Calculated properties

With r²SCAN, we obtain for the (11-20) facet of titanium palladium germanide TiPdGe (P-6m2, #187) (6.4 Å film) a WF of 4.37 eV. Calculations on V_In^{×} (site 5 of 5) in As3 In4 Sb1 (P1, #1) (32-atom cell, from the pure elements) with HSE (remark: doubtful: it includes the strain energy of another functional's geometry) yield a formation energy E_f of 4.26 eV. Calculations on intermetallic ZrPd5In4 (P4/mmm, #123) with GGA-PBEsol yield a C33 of 161.5 GPa, a C44 of 44.92 GPa and a Hill-averaged Poisson ratio of 0.386. Calculations on intermetallic Zr2Sn (P4/nmm, #129) with GGA-PBEsol yield an E_form of -0.53 eV/atom. Calculations on Co_Ir in intermetallic BaIr2RhGa4 (R-3m, #166) (1 in 8) with vdW-DF-C09 yield an average DOS within approximately ±0.4 eV of the Fermi level of 0.458 states/eV per atom. With r²SCAN, we obtain for the (100) facet of barium palladium tin antimonide BaPd2SnSb (P4/nmm, #129) (7.0 Å film) an average nearest-neighbour interatomic distance of 2.815 angstrom, a slab thickness between the outermost nuclei of 4.981 angstrom and a minimum nearest-neighbour distance of 2.586 angstrom. With LDA, we obtain for an intermetallic NbNi2(001) slab (I4/mmm, #139) (7.8 Å film) a WF of 5.33 eV. With HSE, we obtain for intermetallic Nb2Mn3Al (P6_3/mmc, #194) a total magnetic moment per atom of 1.06 μB per atom. Calculations on a C1 Hf5 N4(100) slab (C2/m, #12) (9.2 Å film) with r²SCAN yield an average DOS within approximately ±0.2 eV of the Fermi level of 0.254 states/eV per atom. Calculations on the (110) facet of cadmium zinc sulfide CdZnS2 (Pmc2_1, #26) (6.8 Å film) with N12 (remark: doubtful: it includes the strain energy of another functional's geometry) yield a γ_surf of 0.30 J m⁻². With PET-OMAD-S (machine-learned potential), we obtain for Ba4 I5 P1 (C2/m, #12) (remark: without LO-TO splitting) a highest phonon wavenumber at q = 0 (without LO–TO splitting) of 192 cm⁻¹. With HSE, we obtain for the (100) facet of cesium potassium sulfide CsKS (P4/nmm, #129) (15.1 Å film) a calculated direct gap Eg,dir of 2.561 eV. With GGA-PBEsol, we obtain for a (010)-oriented slab of intermetallic Y3FeAg (about 8 Å thick (on the ordered crystal's own axes)) an average DOS within approximately ±0.2 eV of the Fermi level of 1.030 states/eV per atom. Calculations on Cd_Al (6-fold site) in intermetallic Y3Ag2Al7 (C2/m, #12) (1 in 21) with r²SCAN yield an energy of substitution of 0.64 eV. Calculations on Ge1 Si1 (P2_1/m, #11) with HSE yield a calculated direct gap Eg,dir of 1.087 eV. With r²SCAN, we obtain for the zirconium sulfide Zr5S4 (I4/m, #87) a ρ_calc of 5.244 g cm⁻³, an average nearest-neighbour interatomic distance of 2.652 angstrom, a lattice parameter along the a axis of 10.20 angstrom, a lattice parameter c of 3.558 angstrom and an average distance d_avg from S to the 6 nearest atoms of 2.678 angstrom. Calculations on Zn_Pd in intermetallic Rh7Pd (Fm-3m, #225) (1 in 4) with GGA-PBEsol yield an energy of substitution of -0.77 eV. Calculations on the (100) surface of Sc3Pd7 (C2/m) (7.0 Å film) with BEEF-vdW (remark: doubtful: it includes the strain energy of another functional's geometry) yield a γ_surf of 1.41 J m⁻². Calculations on the (010) surface of Ta2SnO6 (C2/m) (7.7 Å film) with MACE-MPA-0 (machine-learned potential) yield a γ_surf of 0.51 J m⁻². Calculations on Al4 Co4 Rh2 Ru2 Ta3 Ti1 (Fmm2, #42) with GGA-PBEsol yield an average volume per atom of 13.5 Å³/atom. Calculations on Ba_i^{×} in intermetallic BaZn2Bi2 (I4/mmm, #139) (25-atom cell) with r2SCAN+SOC yield an average DOS within approximately ±0.4 eV of the Fermi level of 0.317 states/eV per atom. With GGA-PBEsol, we obtain for H_i^{×} in strontium calcium sulfide Sr4CaS5 (I4/mmm, #139) (30-atom cell, from the pure elements) a formation energy E_f of 1.77 eV. With MS-PBEl, we obtain for V_Si^{×} (site 8 of 12) in Ge1 Si12 Sn1 (R3m, #160) (56-atom cell, from the pure elements) (remark: doubtful: it includes the strain energy of another functional's geometry) a formation energy E_f of 3.43 eV. Calculations on a Cd4 Hg1 S3 Se2(010) slab (R3m, #160) (4.2 Å film) with GGA-PBEsol yield a valence band maximum below the vacuum level of 5.76 eV.